First-principles data

With r2SCAN+rVV10, we obtain for Nb(110) grown on ZrRu(110) a W_sep of 5.02 J/m², a minimum atom–atom distance between film and substrate of 2.79 Å and a contact potential difference V_CPD of 0.428 eV.

Calculations on Cu(111) grown on AgInTe2(001), lattice match 3 with r2SCAN+rVV10 (remark: this method failed a lab check: work of separation) yield a W_sep of 1.55 J/m².

Calculations on K3Bi(0001) grown on Ge2As2Te5(0001) with r2SCAN+rVV10 yield a W_sep of 0.413 J/m², a minimum atom–atom distance between film and substrate of 3.38 Å and an interface dipole of -2.05 eV.

Calculations on NiB(010) grown on Te(10-10) with r2SCAN+rVV10 yield a minimum atom–atom distance between film and substrate of 2.32 Å and an interface dipole of 0.618 eV.

Calculations on the NdZn(110)/Gd2O3(110) contact with r2SCAN+rVV10 with HSE06 band edges (remark: this method failed a lab check: a barrier's change between two metals on one substrate; 4f levels left out) yield an E_c − E_F at the interface of 1.10 eV and an E_F − E_v at the interface of 4.29 eV.

With r2SCAN+rVV10 with HSE06 band edges, we obtain for the Zr(10-11)/PbSe(100) contact, lattice match 3 (remark: this method failed a lab check: a barrier's change between two metals on one substrate) an E_F − E_v at the interface of 0.240 eV.

Calculations on monoclinic N6YZr5 (C2/m) with r2SCAN+rVV10 yield an adhesion energy per unit area on Cu(111) calculated with r2SCAN+rVV10 of 2.11 J/m², an excess energy per unit area of the interface with copper (111) at the r²SCAN+rVV10 level of 1.53 J/m² and a W_ad/W_coh with Cu(111) (r²SCAN+rVV10) of 0.57.

With DFT (r2SCAN), we obtain for tetragonal In2Sc5Si (I4/mcm) (remark: the magnetic order is undecided) a largest local moment of 0.19 μB, a net magnetization of 0.04 T and an unsigned degree of spin polarisation at E_F of 12 %.